Simulation summary

crystal & space group & system & method & result \\
\hline
ordered Sn0.5Si1.5GeC & Pmm2 & +1.6% biaxial strain in the (001) plane & r2SCAN meta-GGA & maximum first-shell Si–neighbour separation r_max 2.312 Å; perpendicular strain ε⊥ along the (001) normal -2.752 % \\
ordered Si0.5Ge0.125Sn0.375 & Cm & -2% uniaxial strain along [100] & r2SCAN meta-GGA & maximum first-shell Si–neighbour separation r_max 2.597 Å; strain averaged over the two transverse directions 0.436 % \\
In2Si2O7 (indium disilicate) & C2/m & -1% biaxial strain in the (001) plane & DFT (PBEsol) & maximum first-shell Si–neighbour separation r_max 1.645 Å; perpendicular strain ε⊥ along the (001) normal 1.107 % \\
NbTa2Si6 & C222 & -1.6% biaxial strain in the (100) plane & DFT (PBE) & maximum first-shell Si–neighbour separation r_max 2.853 Å; perpendicular strain ε⊥ along the (100) normal 0.689 % \\
ordered Ge0.25Si0.75O2 & Immm & - & DFT (PBEsol) & maximum first-shell Si–neighbour separation r_max 1.864 Å \\
Ni3PdGe2Si2 & Pm & +0.8% biaxial strain in the (100) plane & DFT (PBEsol) & maximum first-shell Si–neighbour separation r_max 2.837 Å; perpendicular strain ε⊥ along the (100) normal -0.736 % \\
Pd2PtCoSi4 & Pm & +1% uniaxial strain along [010] & DFT (PBEsol) & maximum first-shell Si–neighbour separation r_max 2.651 Å; strain averaged over the two transverse directions -0.402 % \\
ordered NiPtGe0.5Si1.5 & Pm & -0.8% uniaxial strain along [010] & DFT (PBE) & maximum first-shell Si–neighbour separation r_max 2.834 Å; strain averaged over the two transverse directions 0.311 % \\
Si3C2 & Cm & -0.8% uniaxial strain along [010] & DFT (PBE) & maximum first-shell Si–neighbour separation r_max 2.392 Å; strain averaged over the two transverse directions 0.094 % \\
TaTiSiGe & Pmm2 & -2% uniaxial strain along [010] & r2SCAN meta-GGA & maximum first-shell Si–neighbour separation r_max 2.724 Å; strain averaged over the two transverse directions 0.631 % \\
ordered Si0.5Ge2.5N4 & Pm & -2.4% biaxial strain in the (001) plane & DFT (PBEsol) & maximum first-shell Si–neighbour separation r_max 1.760 Å; perpendicular strain ε⊥ along the (001) normal 2.035 % \\
GeSiN2O & Cm & +2.4% uniaxial strain along [001] & DFT (PBEsol) & maximum first-shell Si–neighbour separation r_max 1.747 Å; strain averaged over the two transverse directions -0.275 % \\
PdCoSi2 & P21/m & +0.75% uniaxial strain along [100] & DFT (PBE) & maximum first-shell Si–neighbour separation r_max 2.588 Å; strain averaged over the two transverse directions -0.305 % \\
PdPtGeSi & P21/m & -1% biaxial strain in the (100) plane & r2SCAN meta-GGA & maximum first-shell Si–neighbour separation r_max 2.582 Å; perpendicular strain ε⊥ along the (100) normal 1.045 % \\
ordered Ge0.5Sn0.5Si2N4 & P1 & - & DFT (PBEsol) & maximum first-shell Si–neighbour separation r_max 1.813 Å \\
Si6C5Ge & Cm & -4.5% biaxial strain in the (010) plane & DFT (PBEsol) & maximum first-shell Si–neighbour separation r_max 2.207 Å; perpendicular strain ε⊥ along the (010) normal 3.160 % \\
SiSe2 (silicon diselenide) & C2 & -1% biaxial strain in the (001) plane & DFT (PBEsol) & maximum first-shell Si–neighbour separation r_max 2.320 Å; perpendicular strain ε⊥ along the (001) normal 0.455 % \\
thortveitite (scandium disilicate) & - & -2% biaxial strain in the (001) plane & DFT (PBEsol) & maximum first-shell Si–neighbour separation r_max 1.642 Å; perpendicular strain ε⊥ along the (001) normal 2.060 % \\
SnGeSi & Pmm2 & -0.75% uniaxial strain along [001] & r2SCAN meta-GGA & maximum first-shell Si–neighbour separation r_max 2.584 Å; strain averaged over the two transverse directions 0.221 % \\
NiPtSi2 & Pmc21 & -1% biaxial strain in the (010) plane & DFT-LDA & maximum first-shell Si–neighbour separation r_max 2.711 Å; perpendicular strain ε⊥ along the (010) normal 1.032 % \\
SnMgSiO5 & Amm2 & +1.6% uniaxial strain along [001] & r2SCAN meta-GGA & maximum first-shell Si–neighbour separation r_max 1.932 Å; strain averaged over the two transverse directions -0.587 % \\
C54 titanium disilicide & Fddd & at 3 GPa & DFT (PBEsol) & maximum first-shell Si–neighbour separation r_max 2.748 Å; (V − V0)/V0 -1.881 % \\
MoSi2C3 & Imm2 & -1.5% uniaxial strain along [100] & DFT (PBE) & maximum first-shell Si–neighbour separation r_max 1.902 Å; strain averaged over the two transverse directions 0.304 % \\
MoW2Si6 & Fmmm & +0.8% uniaxial strain along [010] & DFT (PBE) & maximum first-shell Si–neighbour separation r_max 2.657 Å; strain averaged over the two transverse directions -0.136 % \\